First-principles data

GeSi3 (P-4m2), neutral Ge vacancy (site 1 of 2), 48-atom cell by GGA-PBEsol (remark: doubtful: a label or description may not fit the structure that was computed) -> calculated energy gap between occupied and unoccupied states 0.000 eV
SbSe (C2/m), neutral V(Sb), 36-atom simulation cell by HSE06+D3(BJ) -> calculated energy gap between occupied and unoccupied states 0.000 eV